First-principles data

barium trimolybdate (P2₁/c), Mn incorporated on the Mo sublattice, Wyck. 4e, frac. coords [0.35, 0.63, 0.41] by DD-RSH-CAM (remark: further charges may be stable) → transition level above valence band (+1/0) 0.26 eV, transition level below conduction band (+1/0) 4.69 eV, transition level above valence band (0/-1) 1.74 eV, transition level below conduction band (0/-1) 3.21 eV, transition level above valence band (-1/-2) 3.07 eV, transition level below conduction band (-1/-2) 1.88 eV
BaAl2Te4 (P4/nbm), (110) surface, ending in half a plane of Ba over Te, from the bulk band edges by r2SCAN+rVV10 → ionization energy 4.06 eV
La3BeAlS7 (P63), Ni on Al's site by HSE06 → transition level above valence band (+1/0) 0.01 eV, transition level below conduction band (+1/0) 3.00 eV, transition level above valence band (0/-1) 0.12 eV, transition level below conduction band (0/-1) 2.89 eV, transition level above valence band (-1/-2) 2.26 eV, transition level below conduction band (-1/-2) 0.74 eV
cubic diindium trioxide, complex formed by Hf incorporated on the In sublattice and the In vacancy by HSE06 (remark: Hf_In–v_In(+2) can rearrange into a lower defect; the host may rearrange around Hf_In–v_In(+2); v_In(+2) can rearrange into a lower defect; the host may rearrange around v_In(+2)) → binding energy (positive if they attract) (Fermi level at the host's own trapped hole's level) -0.25 eV